DFT results

- ordered Sn0.25Ge0.75Se2 in C2, #5: WC computed band gap 1.05 eV
- Sr2CP2ClBr in Cm, #8: GGA-PBEsol computed band gap 1.41 eV
- ordered In0.25Al0.75As in Pmm2, #25: HISS computed band gap 2.25 eV
- Zr3SiSe in Cmcm, +0.8% biaxial strain in the (001) plane: rSCAN computed band gap 0.00 eV
- ordered PtSe0.5S0.5 in Fmmm, #69, -0.75% uniaxial strain along [100]: GLLB-SC computed band gap 0.46 eV
- K2CdSnS4 in I-4, #82: HSE computed band gap 2.80 eV [experimental value: K2CdSnS4 (monoclinic): band gap 2.2 eV]
- Cu2ZnZrSe4 in I-42m, #121, +3% shear strain between [001] and [100]: HSE computed band gap 1.79 eV
- Bi2Te3 in R-3c: r2SCAN+D4 computed band gap 0.62 eV [experimental value: Bi2Te3 (R-3m): band gap 0.13 eV (298 K)]
- ordered AlP0.2As0.2Sb0.6 in Imm2, #44: r²SCAN computed band gap 1.28 eV
- ordered Cs0.75Rb0.25Br0.75I0.25 in Amm2, #38: r2SCAN+D3(BJ)-ATM computed band gap 4.55 eV
- WMo2Cr in F-43m, #216: LAK computed band gap 0.00 eV
- RbCdP in P-6m2, #187, on the lattice of CsCdP: HSE computed band gap 0.61 eV
- Cu6GaGe in P-6m2, on the lattice of Cu6SnGe: r2SCAN+SOC computed band gap 0.00 eV
- Pb2TiSnO6 in P4mm, #99: HSE computed band gap 2.92 eV
- CaFe3ZnAl in P2/m, #10: PBEsol+DMFT computed band gap 0.00 eV
- CaSb2SnO6 in R3, #146, +1.5% shear strain between [1-100] and [0001]: rMS-RPBEl computed band gap 3.26 eV